Simulation summary

## triclinic PtSn₃P₂ (space group P1, no. 1)
PBEsol results
N(E) within ~0.4 eV of EF: 0.180 states/eV per atom

## orthorhombic PdRuOs₄ (space group Cmme, no. 67)
WC results
N(E) within ~0.4 eV of EF: 1.554 states/eV per atom
largest on-site spin moment: 0.005 Bohr magnetons
spin polarisation near the Fermi level: 2.88 %

## orthorhombic TiVCo₂Si₂ (space group Pmn2₁, no. 31), (001) plane strained biaxially by +1.5%
r2SCAN results
N(E) within ~0.4 eV of EF: 0.713 states/eV per atom
strain energy per atom: 6.190 meV/atom
average in-plane stress (tensile positive): 5.251 GPa

## Co3NiSi8 (space group R-3m), -3% uniaxial strain along [1-100]
WC results
N(E) within ~0.4 eV of EF: 0.274 states/eV per atom

## monoclinic Mo₄Se₃Te₅ (space group Pm, no. 6), 8 GPa
r²SCAN+D3(BJ) results
remark: doubtful: the average over energy may be far from the value at the Fermi level itself, and can even change the other way
N(E) within ~0.4 eV of EF: 0.297 states/eV per atom

## orthorhombic Mn₂CoNi (space group Pmmm, no. 47), +2% biaxial strain parallel to (001), zero out-of-plane strain
LDA results
N(E) within ~0.4 eV of EF: 1.366 states/eV per atom
largest on-site spin moment: 2.151 Bohr magnetons

## orthorhombic Mo₃ReS₈ (space group Imm2, no. 44), +2.4% axial strain in the [100] direction
PBE+D3(BJ) results
remark: doubtful
N(E) within ~0.4 eV of EF: 0.265 states/eV per atom

## monoclinic ZrTa₂Nb₃N₆ (space group Cm, no. 8), +1.5% axial strain in the [001] direction
PBEsol results
N(E) within ~0.4 eV of EF: 0.278 states/eV per atom
strain energy per atom: 3.611 meV/atom
uniaxial tensile stress (negative in compression): 7.088 GPa

## tetragonal Bi₂Sr₂MgCu₂O₈ (space group I4/mmm, no. 139)
r²SCAN+rVV10 results
remark: doubtful
N(E) within ~0.4 eV of EF: 0.153 states/eV per atom

## trigonal Pt₂AuCuAl₁₂ (space group P3m1, no. 156), 20 GPa
r2SCAN results
N(E) within ~0.4 eV of EF: 0.296 states/eV per atom

## orthorhombic RhCo₄Al₇ (space group Pmmm, no. 47)
PBEsol results
N(E) within ~0.4 eV of EF: 0.646 states/eV per atom

## tetragonal Ca₂Mn₂N (space group P4/mmm, no. 123), +1% biaxial strain parallel to (001), zero out-of-plane strain
PBE results
N(E) within ~0.4 eV of EF: 0.817 states/eV per atom
strain energy per atom: 1.437 meV/atom
average in-plane stress (tensile positive): 1.085 GPa

## hexagonal Pt₆Au₅Zn (space group P6̄m2, no. 187), (101̄0) plane strained biaxially by -1.6%
PW91 results
N(E) within ~0.4 eV of EF: 0.515 states/eV per atom

## CoGe2 (space group Cmce), -0.5% biaxial strain in the (001) plane
PBEsol results
N(E) within ~0.4 eV of EF: 0.405 states/eV per atom
strain energy per atom: 0.677 meV/atom
average in-plane stress (tensile positive): -1.449 GPa

## orthorhombic WV₂ReS₈ (space group Pmm2, no. 25), lattice parameters set to WMo₂ReS₈ values
rev-vdW-DF2 results
N(E) within ~0.4 eV of EF: 0.299 states/eV per atom

## HfTa3Si8 (space group Amm2)
PBE results
N(E) within ~0.4 eV of EF: 0.421 states/eV per atom